Simulation summary

Formula & Symmetry & Theory & Number of electrons in occupied 4d states per Cd atom & Cadmium 4d band centre (filled states only, Fermi level at zero) [eV] \\
\hline
cubic Gd$_{4}$CoCd & #216 & r²SCAN & 9.9 & -8.83 \\